Simulation summary

When Hf on Al's site next to a vacancy of Al in α-Al2O3 (space group R-3c) (charge -3, spin 1/2, about C1 symmetry, nucleus: O with 3 Al at 1.81 to 1.93 Å and 1 Hf at 2.15 Å, 2.15 Å from the atom with the most spin) is calculated with DD-PBE0 on HSE06 geometries, the isotropic hyperfine interaction with the oxygen-17 nucleus is 2.68 MHz, the anisotropic ¹⁷O hyperfine coupling constant b (A∥ = a + 2b) is -4.00 MHz, the oxygen-17 quadrupole coupling constant (QCC) is 1.97 MHz and the atomic spin population (Voronoi partitioning) is 0.056 electrons.

When the C–Mg complex (C_O–Mg_Hf) in m-hafnium(IV) oxide (charge 0, spin 1, on the O site with 3 Hf at a mean 2.08 Å, about C1 symmetry, nucleus: O with 1 C at 1.33 Å, 1 Mg at 2.15 Å and 2 Hf at 2.18 to 2.73 Å, 1.33 Å from the atom with the most spin) is calculated with DD-PBE0 on HSE06 geometries (remark: the ground state is unsure), the isotropic hyperfine interaction with the oxygen-17 nucleus is -13.2 MHz, the anisotropic ¹⁷O hyperfine coupling constant b (A∥ = a + 2b) is 12.4 MHz, the oxygen-17 quadrupole coupling constant (QCC) is -5.99 MHz and the atomic spin population (Voronoi partitioning) is 0.285 electrons.

We ran HSE06 on Sc on Zr's site next to interstitial H in monoclinic ZrO2 (space group P21/c) (charge +1, spin 1/2, about C1 symmetry, nucleus: O with 2 Zr at 2.18 to 2.21 Å and 1 Sc at 2.27 Å, with the most spin) (remark: a lower, rearranged state exists) and found that its isotropic hyperfine interaction with the oxygen-17 nucleus is -44.4 MHz, its anisotropic ¹⁷O hyperfine coupling constant b (A∥ = a + 2b) is -121 MHz, its oxygen-17 quadrupole coupling constant (QCC) is -14.5 MHz, its ηQ is 0.19, its atomic spin population (Voronoi partitioning) is 0.824 electrons and its s-projected spin magnetization within the atom's PAW sphere is 0.012 electrons.

When the Ga–La complex (Ga_Hf–La_Zr) in HfZrO4 (hafnium zirconate) (space group Pc) (polar orthorhombic phase, Hf and Zr in alternate (001) planes, charge -1, spin 1/2, about C1 symmetry, nucleus: O with 2 Zr at 2.05 to 2.16 Å and 1 Hf at 2.13 Å, 2.68 Å from the atom with the most spin) is calculated with PBEsol on HSE06 geometries (remark: this charge is never the stable one), the isotropic hyperfine interaction with the oxygen-17 nucleus is -1.43 MHz, the anisotropic ¹⁷O hyperfine coupling constant b (A∥ = a + 2b) is -4.18 MHz, the oxygen-17 quadrupole coupling constant (QCC) is 1.28 MHz and the atomic spin population (Voronoi partitioning) is 0.025 electrons.